DFT results

Yb2(C2O4)(HPO3)2·4H2O (P-1), (1 0 0) facet, outermost layer OH (out of OH2), subsurface H (out of OH2) and O, from the bulk band edges by DFT-HSE06 → VBM depth below vacuum 8.6 eV
SrLaPS (R3m), (11-20) facet, outermost layer SrLaPS, subsurface SrLaPS, from the bulk band edges by r2SCAN+rVV10 → VBM depth below vacuum 4.1 eV
BaFe2(P2O7)F2 (Pmmn), (1 0 0) facet, outermost layer a half layer of Fe, subsurface 2 O, from the bulk band edges by r2SCAN+U → VBM depth below vacuum 5.3 eV
Ho2O2S (P-3m1), (10-10) facet, outermost layer a half layer of S, subsurface HoO, from the bulk band edges by DFT-HSE06 (remark: 4f levels left out) → VBM depth below vacuum 6.7 eV
YCuSe2 (yttrium copper selenide) (C2/m), (2 0 1) facet, outermost layer CuSe, subsurface Y, from the bulk band edges by DFT-HSE06 → VBM depth below vacuum 5.0 eV
Cs2NaCoF6 (cesium sodium cobalt fluoride) (C2/m), (1 1 -1) facet, outermost layer Cs, subsurface F, from the bulk band edges by r2SCAN+U → VBM depth below vacuum 6.3 eV
SrBi2O6 (strontium bismuth oxide) (P-31m), (0001) facet, outermost layer a half layer of Sr, subsurface 3 O, from the bulk band edges by DFT-r2SCAN → VBM depth below vacuum 5.7 eV
Zr2Pt2GaBi (I-42d), (101) surface, ending in ZrBi over Pt, from the bulk band edges by DFT-r2SCAN → VBM depth below vacuum 4.3 eV
MoN2 (molybdenum nitride) (P-6m2), (10-10) facet, outermost layer 2 N, subsurface Mo, from the bulk band edges by DFT-HSE06 → VBM depth below vacuum 5.2 eV
RbTmS2 (R-3m), (10-11) surface, ending in half a plane of Rb over S, from the bulk band edges by DFT-HSE06 (remark: 4f levels left out) → VBM depth below vacuum 4.8 eV
BiTa7O19 (P-6c2), (0001) surface, ending in half a plane of O over O, from the bulk band edges by DFT-r2SCAN → VBM depth below vacuum 9.5 eV
AgC6F5 (Cmcm), (1 0 0) facet, outermost layer 2 F, subsurface 2 C, from the bulk band edges by DFT-HSE06 → VBM depth below vacuum 7.2 eV